Computed values

ZrNbO4 (No. 12), (001)-oriented surface, outermost layer O, subsurface NbO2
functional: DFT-r2SCAN
workfunction: 2.41 eV

cubic perovskite SrNbO3 (Pm-3m), dilute Cr solute
functional: DFT-r2SCAN
remark: it replaces Nb; with a chemical potential of -0.12 eV for the replaced atom
heat of solution ΔH_sol from the pure element: 0.14 eV

Hf7TiO16 (No. 1), neutral hafnium-site vacancy, site 1a at 0.97 0.99 0.49, Hf-rich
functional: DFT-r2SCAN
total magnetic moment change ΔM: 0.0 Bohr magnetons

CaSc2S4 (Pnma), Mg on Sc's site, site 4c at 0.06 0.25 0.39
functional: r2SCAN with HSE06 band edges
remark: further charges may be stable
charge-state transition level (+1/-1) referenced to the VBM: 0.13 eV
charge-state transition level (+1/-1) under the CBM: 2.14 eV

La4Cu6MnS10 (P-1), (1-13) surface, ending in 2 S over La, from the bulk band edges
functional: DFT-r2SCAN
electron affinity χ: 2.79 eV

4H-SiC, silicon-site gallium neighboring silicon-site magnesium
functional: DFT-HSE06
charge-state transition level (0/-1) referenced to the VBM: 0.66 eV
charge-state transition level (0/-1) under the CBM: 2.48 eV
charge-state transition level (-1/-2) referenced to the VBM: 1.06 eV
charge-state transition level (-1/-2) under the CBM: 2.08 eV
charge-state transition level (-2/-3) referenced to the VBM: 1.87 eV
charge-state transition level (-2/-3) under the CBM: 1.27 eV

double perovskite Ba2DyNbO6, (111)-oriented surface, outermost layer half a layer of Dy, subsurface BaO3
functional: DFT-r2SCAN
remark: 4f levels left out
offset of the empty surface band minimum below the bulk CBM: 1.48 eV
mean tensile surface stress (τ11 + τ22)/2: 0.4 N/m

K3BAs2 (C2/c), Fe on K's site, site 8f at 0.2 0.45 0.98
functional: r2SCAN+rVV10 with HSE06 band edges
number of unpaired electrons (q = +1): 4
number of unpaired electrons (q = 0): 3
number of unpaired electrons (q = -1): 2

Heusler Ni2ZrGa (No. 225), (111)-oriented surface, outermost layer Zr, subsurface Ni and, on the other side, outermost layer Ni, subsurface Ga
functional: DFT-r2SCAN
γ_avg: 1.96 J/m²
half the trace of the mean surface stress tensor (tensile positive): 5.2 N/m

NdFe4Al8 (I4/mmm), (110) surface, ending in half a plane of NdFe2 over 2 Al
functional: DFT-r2SCAN
surface energy σ: 1.98 J/m²

BaYFe2O5 (P4/mmm), (112) surface, ending in Fe over 2 O, from the bulk band edges
functional: r2SCAN+U
electron affinity χ: 2.21 eV

Cu2ZnO4 (Fd-3m), Cu and Zn on each other's sites, charge: 0
functional: DFT-r2SCAN
antisite pair formation energy (nearby sites): 1.35 eV

4H-BaRuO3 (No. 194), neutral barium-site vacancy, site 2a at 0 0 0, Ba-rich
functional: DFT-r2SCAN
formation energy before geometry optimization: 6.89 eV
total magnetic moment change ΔM: 0.4 Bohr magnetons

rutile GeO2, germanium-site vacancy neighboring a hydrogen interstitial defect
functional: DFT-HSE06
remark: v_Ge–H_i can rearrange into a lower defect; v_Ge can rearrange into a lower defect
association energy (Fermi level in the middle of the gap, energy released on pairing): 3.30 eV

ScPSe3S (No. 2), scandium-site magnesium
functional: r2SCAN+rVV10 with HSE06 band edges
remark: further charges may be stable
FWHM at 300 K of the luminescence from electron capture by a centre of charge 0: 0.41 eV

Na2Ni(SeO4)2·2H2O (No. 2), (01-2)-oriented surface, outermost layer H, subsurface H, 2 O and Na
functional: r2SCAN+U
local magnetic moment of the topmost Ni atoms: 1.72 Bohr magnetons